Li5TaO5 (space group C2/m, monoclinic), neutral Ta self-interstitial, cell size N_atoms = 33; r2SCAN meta-GGA (remark: doubtful); net spin moment of the cell: 1 μB
zinc silicon nitride (space group P3m1, trigonal), substitutional In impurity at the Zn site, 1 in every 9 substituted; DFT (PBEsol) (remark: doubtful); net spin moment of the cell: 0.000 μB; largest spin moment on one atom: 0.000 μB
Sc3BiO6 (space group R3, rhombohedral), neutral vacant Sc site (site 2 of 3), cell size N_atoms = 40; PW91; net spin moment of the cell: 0.994 μB; largest spin moment on one atom: 0.167 μB
MnZnSe2 (space group R3m, rhombohedral), neutral vacant Se site (next to 3 Mn and 1 Zn), cell size N_atoms = 28; DFT (PBEsol) (remark: not the ground state); net spin moment of the cell: 35 μB; largest spin moment on one atom: 4.219 μB
GeYSbTe4, neutral vacant Sb site in a sheet, cell size N_atoms = 28; r2SCAN meta-GGA (remark: doubtful: the moment doesn't fit the electron count, so bands are partly filled on this k-mesh); net spin moment of the cell: 1.222 μB; largest spin moment on one atom: 0.171 μB
InGa3S6 (space group R3), neutral In interstitial, 30-atom cell; r2SCAN meta-GGA (remark: doubtful); net spin moment of the cell: 0.375 μB; largest spin moment on one atom: 0.040 μB
In2Ga3YN6 (space group P3m1), C substituting for N (site 1 of 6), 5.56% C; DFT (PBEsol) (remark: doubtful); net spin moment of the cell: 0.120 μB; largest spin moment on one atom: 0.029 μB
potassium bromide (space group R-3m, rhombohedral), substitutional S impurity at the Br site, -2.4% biaxial strain in the (111) plane, 1/16 doping; PBE+D3; net spin moment of the cell: 1 μB; largest spin moment on one atom: 0.843 μB
MoCrS2Se2 (space group P3m1, trigonal), neutral vacant Cr site, cell size N_atoms = 24; rev-vdW-DF2 (remark: doubtful: the moment doesn't fit the electron count, so bands are partly filled on this k-mesh); net spin moment of the cell: 1.876 μB; largest spin moment on one atom: 0.745 μB
Cs5RbCl6 (space group P-3m1, trigonal), substitutional S impurity at the Cl site (site 3 of 3), 1 in every 18 substituted; DFT (PBEsol); net spin moment of the cell: 1 μB
K2PtCl4 (space group P4/mmm), S substituting for Cl, 1 in 16; DFT (PBE); net spin moment of the cell: 1 μB; largest spin moment on one atom: 0.302 μB
In3GaSe3S (space group P3m1, trigonal), substitutional Si impurity at the Ga site, 1 in every 4 substituted; PBE+D3(BJ) (remark: doubtful); net spin moment of the cell: 0.329 μB; largest spin moment on one atom: 0.029 μB
copper cobalt tin sulfide (space group I-42m, tetragonal), neutral Sn self-interstitial, cell size N_atoms = 32; DFT (PBEsol) (remark: doubtful); net spin moment of the cell: 2.047 μB
BaSrZr2O6 (space group I-42m, tetragonal), substitutional Nb impurity at the Zr site, 1 in every 8 substituted; r2SCAN+D3(BJ)-ATM (remark: doubtful: the moment doesn't fit the electron count, so bands are partly filled on this k-mesh); net spin moment of the cell: 0.630 μB; largest spin moment on one atom: 0.215 μB
iron oxyfluoride (space group Pmn21, orthorhombic), neutral vacant F site, cell size N_atoms = 24; DFT (PBEsol); net spin moment of the cell: 0.910 μB; largest spin moment on one atom: 3.288 μB
Rb3NbO8 (space group I-42m, tetragonal), neutral vacant Rb site (8-fold site), cell size N_atoms = 24; DFT (PBEsol); net spin moment of the cell: 0.999 μB; largest spin moment on one atom: 0.098 μB
CaCu2SnSe4 (space group I-4), Ni substituting for Cu (site 1 of 2), 1 in 8; PW91; net spin moment of the cell: 1.074 μB; largest spin moment on one atom: 0.763 μB
YAl3O6 (space group R3, rhombohedral), substitutional Ge impurity at the Al site (site 1 of 3), x_Ge = 8.33%; mBJ; net spin moment of the cell: 1 μB; largest spin moment on one atom: 0.430 μB
InGa3Se2S2 (space group P3m1), Pb substituting for Ga (next to 1 In and 3 Se), 1 in 12; TASK (remark: doubtful: the moment doesn't fit the electron count, so bands are partly filled on this k-mesh); net spin moment of the cell: 0.778 μB; largest spin moment on one atom: 0.113 μB
ordered AlSe0.5S0.5, substitutional Br impurity at the Se site in a sheet, 1 in every 9 substituted; DFT (PBE) (remark: doubtful); net spin moment of the cell: 1 μB
boron nitride (space group P-6m2, hexagonal), neutral B self-interstitial, cell size N_atoms = 48; optB86b-vdW; net spin moment of the cell: 1 μB; largest spin moment on one atom: 0.268 μB
Ba2Sr2MoRuO8 (space group C2, monoclinic), substitutional Y impurity at the Sr site (site 1 of 2), 1 in every 6 substituted; DFT (PBE); net spin moment of the cell: 1 μB
molybdenum diselenide, substitutional vanadium impurity at the Mo site in a sheet, x_V = 25%; LDA (VWN) (remark: doubtful); net spin moment of the cell: 0.500 μB; largest spin moment on one atom: 0.217 μB
SrAg4PbO4 (space group C2, monoclinic), substitutional P impurity at the O site (3-fold site), 1 in every 12 substituted; r2SCAN+rVV10; net spin moment of the cell: 1 μB; largest spin moment on one atom: 0.237 μB
ordered Mg0.5Zn0.5O (space group P3m1, trigonal), neutral vacant Zn site, cell size N_atoms = 36; BLYP; net spin moment of the cell: 2 μB; largest spin moment on one atom: 0.288 μB
Li2ZrTeO6 (space group R3), Pb substituting for Li (site 2 of 2), 25% Pb; LAK (remark: doubtful); net spin moment of the cell: 1 μB
CuBi2LaSe5 (space group P3m1, trigonal), substitutional Sb impurity at the Se site (site 5 of 5), 1 in every 20 substituted; PBE+D3 (remark: doubtful); net spin moment of the cell: 0.000 μB; largest spin moment on one atom: 0.000 μB
ordered Sn0.1Ge0.2Si0.7 (space group Cm, monoclinic), neutral vacant Si site (site 7 of 7), cell size N_atoms = 30; DFT (PBEsol) (remark: doubtful); net spin moment of the cell: 0.220 μB; largest spin moment on one atom: 0.012 μB
CsLaS2 (space group R-3m, rhombohedral), neutral vacant La site, (0001) biaxial strain ε = +2% (indexed on the ordered crystal's axes), 28 atoms per cell; DFT (PBEsol); net spin moment of the cell: 3 μB; largest spin moment on one atom: 0.284 μB
PZT 50/50 (space group P4mm, tetragonal), neutral vacant O site (next to 1 Ti), cell size N_atoms = 30; LDA+U (remark: doubtful); net spin moment of the cell: 0.458 μB; largest spin moment on one atom: 0.182 μB
ordered AlP0.25As0.75 (space group Amm2, orthorhombic), neutral vacant Al site (next to 2 As and 2 P), cell size N_atoms = 32; PBE+D3(BJ) (remark: doubtful); net spin moment of the cell: 0.437 μB; largest spin moment on one atom: 0.064 μB
Ba2ZrTiO6 (space group Amm2, orthorhombic), substitutional Ga impurity at the Ti site, 1 in every 4 substituted; DFT (PBE) (remark: doubtful); net spin moment of the cell: 0.345 μB; largest spin moment on one atom: 0.034 μB